Calculated properties

Calculations on atomic I adsorbed on Si-terminated CoSi2(111) precovered with 4.0 (Cp) per nm² (surface cell area 1.49 nm²) with r2SCAN+rVV10//rev-vdW-DF2 (remark: the same calculation in rev-vdW-DF2 missed its lab check on clean surfaces; the layer rearranges into a higher form than its reference, and a lower one may exist; the layer has a lower arrangement that the search missed) yield an E<sub>ad</sub> (negative = bound) of -2.11 eV. With r2SCAN with HSE06 band edges, we obtain for a vanadium-for-lead substitution in orthorhombic perovskite lead zirconium oxide (space group Pbam, #55) (site 4h, CN = 8 (O), ⟨d⟩ = 2.73 Å, elemental chemical-potential references) (remark: not checked against measurements) a defect formation energy E^f for a mid-gap Fermi level of -1.46 eV and a preferred defect charge q with the electron chemical potential at mid-gap of 2 e. Calculations on one impact of a neutral 50 eV Ar atom on clean Si<sub>0.5</sub>Ge<sub>0.5</sub>(100) p(2x2) slab with tilted dimers (impact at θ<sub>i</sub> = 75°, aimed 1.37 Å off Ge lying 1.4 Å below the top and 1.78 Å off Si lying 0.9 Å below the top, slab held at 0 K, depths counted downward from the highest host atom, negative above it) with r2SCAN molecular dynamics (remark: one trajectory, not a mean) yield a kinetic energy of the substrate at t = 0.8 fs of 0.00 eV, a kinetic energy of the substrate at t = 5 fs of 0.00 eV, a kinetic energy of the substrate at t = 9.2 fs of 0.00 eV, a kinetic energy of the substrate at t = 13.4 fs of 0.00 eV, a kinetic energy of the substrate at t = 17.6 fs of 0.00 eV and a kinetic energy of the substrate at t = 21.8 fs of 0.00 eV. Calculations on the aqueous equilibrium [VOF(H2O)4]⁺ ⇌ [VOF(OH)(H2O)3] + H⁺ with r2SCAN-D4/SMD//B3LYP-D4 with no outer waters and a literature proton hydration energy (remark: the same calculation in ωB97M-V/SMD missed its lab check; the method's mean absolute error on like measurements is 4.0 log units) yield a pKa value at 25 °C of 4.0. Calculations on the Pt<sub>Hf</sub> defect in hafnium zirconate (HfZrO<sub>4</sub>) (space group P2<sub>1</sub>, #4) (ordered alloy) with r2SCAN with HSE06 band edges + a polaron self-interaction correction (remark: spin-orbit coupling matters here, and is left out; less sure for a partly filled d or f shell; the host's gap may be too narrow) yield a (1+/0) charge transition level above the VBM of 1.26 eV and a (1+/0) charge transition level below the CBM of 4.45 eV. With r2SCAN ΔSCF on HSE06 geometries, we obtain for an Al atom (bonded to 4 O at 1.71 to 1.78 Å; 4.9 Å from the defect's centre; 0.9 Å into the amorphous Al2O3 from the interface) at an O vacancy with added H (charge +3; 2.1 Å into the amorphous InGaZnO4 from the interface) in a stack of amorphous Al2O3 on amorphous InGaZnO4 (remark: atoms' shifts narrowly missed their lab check; one small model of the interface; includes a wider rearrangement of the stack; an unsure alignment; atoms move off their sites; the passivant doesn't stay bonded at the defect; the frozen core made Al's shifts 12% off in test molecules) a ΔE<sub>B</sub>(Al 2p) referenced to the average line position inside the a-Al<sub>2</sub>O<sub>3</sub> layer without the defect of 0.32 eV. Calculations on the O atom (of those within 4 Å) whose 1s level changes most at an O vacancy (charge 0) in a-In–Ga–Zn–O with cation ratio In:Ga:Zn = 1:3:6 with LAK on r2SCAN geometries (remark: such values missed their lab check; a learned potential made the glass; some sites may ionize in a larger cell; some sites include a lasting rearrangement of the glass) yield a mean abs(C_Q) of ¹⁷O over 33 sites of 3.23 MHz, a ¹⁷O C_Q magnitude (min of 33 sites) of 1.30 MHz, a maximum magnitude of the ¹⁷O quadrupolar coupling constant C_Q over 33 sites of 5.37 MHz, a spread (1 s.d.) in the absolute value of the nuclear quadrupole coupling constant C_Q of ¹⁷O among 33 sites of 1.27 MHz and an average magnitude of C_Q = e²qQ/h for ¹⁷O over the 3 sites with a bonding environment of 1 Ga and 2 Zn of 4.45 MHz. With harmonic transition-state theory on r2SCAN+rVV10//rev-vdW-DF2, we obtain for the reaction Ru(EtCp)2* → Ru(EtCp)* + (EtCp)* on Al/Ru-terminated RuAl(110) (remark: the same calculation in rev-vdW-DF2 missed its lab check on barriers; the saddle is mainly another motion than the bond's breaking; the slab's lower magnetic state isn't used) a log10 of the forward rate constant in s⁻¹ at 200 °C of -6.8, a log10 of the forward rate constant in s⁻¹ at 300 °C of -3.3, a log10 of the forward rate constant in s⁻¹ at 400 °C of -0.8, a log10 of the site-normalized backward rate constant in s⁻¹ at unit coverages, 300 °C of -21.1 and a common logarithm of the reaction probability per molecule striking the surface from the gas at 300 °C of -8.0. With RPBE + harmonic transition-state theory on rescaled rev-vdW-DF2 geometries and vibrations, we obtain for diffusion of subsurface O toward the Sc-terminated ScSi(010) surface (c < a < b, 10.3 O nm⁻² adsorbed layer with 6 atoms per cell, most weakly bound atom from its lowest-energy site at depth 2.15 to 4.3 Å to its lowest-energy site at depth 0 to 2.15 Å, other atoms of the layer left on the surface) (remark: not checked against measurements; a whole plane shifted sideways, so it may depend on the slab's size; the saddle leads to a state with a displaced host atom) a lg(k/s⁻¹) at 200 °C of 6.0, a lg(k/s⁻¹) at 300 °C of 7.2 and a lg(k/s⁻¹) at 400 °C of 8.0. Calculations on the reaction TiCpCl3* → Ti(cyclo[CCHCHCHCH])Cl3* + H* on Al-terminated γ-TiAl(110) precovered with 7.3 CH3 per nm² (1.37 nm² cell) with harmonic transition-state theory on RPBE//rev-vdW-DF2 (remark: the barrier may be too high, as the path starts above the reactants' lowest state; the surface itself rearranges; counts from the reactant's rearranged layer; the top may be too high, as its layer is in a higher form than the reactant's; a lower path, on which other bonds change too, may exist; may be too fast, as any rise to the separated fragments isn't counted) yield a log10 of the reactive sticking coefficient at 300 °C, neglecting site blocking by the layer of -38.6. Calculations on Se on P's site next to a vacancy of P in zinc-blende InP (space group F-43m) (charge +1, spin 1/2, about C1 symmetry, nucleus: In with 3 P at 2.56 to 2.62 Å and 1 In at 3.29 Å, 4.1 Å from the atom with the most spin) with r2SCAN on HSE06 geometries (remark: this charge is never the stable one; the isotropic part lacks core polarization; in a test radical the isotropic part was over 25% off the all-electron value) yield an isotropic hyperfine coupling constant a<sub>iso</sub> for ¹¹⁵In of 1490 MHz and an axial hyperfine parameter b for indium-115 (with A∥ = a + 2b) of 55.8 MHz. With binary-encounter-Bethe (BEB) theory on G0W0 levels//ωB97X-D3(BJ), we obtain for gaseous ReF5 (name: rhenium pentafluoride) (remark: not checked against measurements) a total electron impact ionisation cross-section at 12 eV of 0.0701 Å², a total electron impact ionisation cross-section at 15 eV of 0.269 Å², a total electron impact ionisation cross-section at 20 eV of 1.58 Å², a total electron impact ionisation cross-section at 30 eV of 4.72 Å², a total electron impact ionisation cross-section at 50 eV of 8.06 Å² and a total electron impact ionisation cross-section at 70 eV of 9.52 Å². With RPBE on r2SCAN+rVV10 geometries, we obtain for a wurtzite-structured Al<sub>0.67</sub>Sc<sub>0.33</sub>N(0001) thin film with ruthenium (0001) top and bottom electrodes shorted together (8 cation planes thick, ordered alloy with zigzag chains of the rarer cation, hcp Ru strained to fit the film, abrupt single-domain model, with 2/3 N added for each outermost cation at its top interface, at the top electrode) (remark: the same calculation in r2SCAN+rVV10 missed its lab check; includes any change in the interface's bonding) a change in electron barrier height on polarisation reversal (pointing away from the electrode minus towards it) of 0.27 eV. Calculations on an ordered monolayer of the alcohol C4H10O (R-OH → RO* + H*, R = butyl, H* on a surface anion) on bare β-Ga2O3(010) (4.37 molecules per nm², 3 per cell) with rev-vdW-DF2 (remark: this kind of calculation missed its lab check; includes a rearrangement of the surface) yield a monolayer thickness (top atom of the uncoated surface to top atom of the molecules, excluding H) of 4.9 Å. Calculations on a surface O atom (bonded to H and 3 Mg, and to Ti of the adsorbate; 0.2 Å above the adsorbate-free surface's top heavy atom; one of 2 alike) beside the adsorbed product of the step O-H* + TiCl4 → O-TiCl3* + HCl on hydroxylated MgO(111), with 13.1 bridging OH per nm² (coverage 1.09 per nm²) with r2SCAN+rVV10 (remark: the product may have lower forms) yield a bond distance R(O–H) of 0.97 Å, a shortest O–Mg bond length of 2.09 Å, an O-Mg bond length (max) of 2.25 Å and a distance from surface O to the bonded Ti atom of the adsorbate of 2.18 Å. Calculations on the (Ba<sub>Hf</sub> + Cu<sub>i</sub>) complex in monoclinic hafnium dioxide (0 charge state, S = 1/2, symmetry close to C1) with r2SCAN on HSE06 geometries yield a total spin population on the Ba atoms of 0.00 electrons, a total spin population on the Cu atoms of 0.56 electrons, a total spin population on the Hf atoms of -0.01 electrons and a total spin population on the O atoms of 0.45 electrons. Calculations on zinc-doped AlAs (F-43m) with a dopant concentration of 3.4×10²⁰ atoms/cm³ (1.56% of the aluminum replaced) (neutral dopants arranged periodically, fixed undoped r2SCAN cell, without spin-orbit interaction) with TASK on r2SCAN geometries (remark: the same calculation in HSE06 missed its lab check) yield a hole Drude effective mass of 0.592 m0 and an unscreened plasma energy ħω_p of 0.892 eV. With RPBE on r2SCAN geometries, we obtain for W dissolved in ruthenium monosilicide (RuSi) (space group Pm-3m, #221) (chemical-potential range limited by precipitation of the pure elements or by vacancies forming spontaneously, without other compounds as competing phases) (remark: the same calculation in r2SCAN missed its lab check; may not be converged with the cell's size; this route is in doubt) a Ru-rich equilibrium activation enthalpy of diffusion via V_Ru, with its most stable site as the zero of energy of 4.58 eV, a Ru-rich equilibrium activation enthalpy of diffusion via V_Si, with its most stable site as the zero of energy of 4.56 eV, a Si-rich equilibrium activation enthalpy of diffusion via V_Ru, with its most stable site as the zero of energy of 4.11 eV and a Si-rich equilibrium activation enthalpy of diffusion via V_Si, with its most stable site as the zero of energy of 5.97 eV. With r2SCAN-D4//ωB97X-D3(BJ), we obtain for the gas-phase reaction of Pt(CH<sub>3</sub>)<sub>2</sub>(COD) and TiCl<sub>4</sub> yielding Pt(CH<sub>3</sub>)(COD)Cl and Ti(CH<sub>3</sub>)Cl<sub>3</sub> (cod: 1,5-cyclooctadiene) (remark: not checked against measurements) an enthalpy barrier at 298 K with respect to the free reactants on the singlet potential energy surface of 70.3 kJ mol⁻¹. Calculations on the (Li<sub>Al</sub> + O<sub>N</sub>) complex in wurtzite aluminium nitride (space group P6<sub>3</sub>mc, #186) (charge +1, spin 1, about Cs symmetry, nucleus: N with 3 Al at 1.89 to 1.92 Å and 1 Li at 2.17 Å, with the most spin, mean of 2 alike) with r2SCAN on HSE06 geometries (remark: in a test radical the isotropic part was over 25% off the all-electron value) yield an isotropic hyperfine parameter A<sub>iso</sub> of ¹⁴N of 19.5 MHz and an axial part b of the ¹⁴N hyperfine interaction (A∥ = a<sub>iso</sub> + 2b) of 16.1 MHz. Calculations on Co_4 cluster on the clean IrO<sub>2</sub>(110) surface (lowest-energy isomer identified, without surface reaction) with r2SCAN+rVV10 (remark: this method missed its lab check; the thin slab distorts; the reference is hcp Co, though this method puts fcc lower) yield a formation energy per atom relative to the bulk metal of 0.40 eV. Calculations on inward diffusion of O at the Si-terminated PtSi(011) surface (axes b < a < c, 1.3 O atoms/nm², from its most stable site on the surface to that up to 2.37 Å deep) with BEEF-vdW + harmonic transition-state theory on rescaled rev-vdW-DF2 geometries and vibrations (remark: not checked against measurements; metastable, as a structure with a displaced host atom lies lower; the saddle leads to a state with a displaced host atom) yield a lg(k/s⁻¹) at 200 °C of -16.5, a lg(k/s⁻¹) at 300 °C of -11.5 and a lg(k/s⁻¹) at 400 °C of -8.0. Calculations on amorphous Si<sub>2</sub>N<sub>2</sub>O with one added Sn atom (ensemble mean over amorphous models, lowest-energy site in each) with r2SCAN+rVV10 on r2SCAN geometries (remark: not checked against measurements; a learned potential made the glass; the guest binds to a flaw of the glass in some cells) yield a (2+/0) charge transition level above the VBM of 1.14 eV. With r2SCAN with half a core hole, we obtain for an O atom (of a hydroxyl; neighbours Ga at 1.90 Å (which has 4 O), Zn at 2.07 Å (5 O); H at 0.978 Å; 0.98 Å from the defect) at interstitial H (charge +1; as a hydroxyl; nearest metals Ga at 2.4 Å, Zn at 2.6 Å, Zn at 2.8 Å, Ga at 2.8 Å and In at 3.0 Å) in a-In–Ga–Zn–O with cation ratio In:Ga:Zn = 1:1:2 (1 eV broadening applied, energy calibrant: measured ZnO peak) (remark: not checked against measurements; a learned potential made the glass) an O K-edge XAS cross section at the maximum of the sole peak of 1.64 Mb.